* Bi2Si3O9 [P63/m], at 2 GPa: HSE06 hybrid DFT computed smallest direct gap 4.986 eV
* CuAgGa2Se4 [Aem2]: HSE06 hybrid DFT (remark: doubtful: it includes the strain energy of another functional's geometry) energy of formation -0.56 eV per atom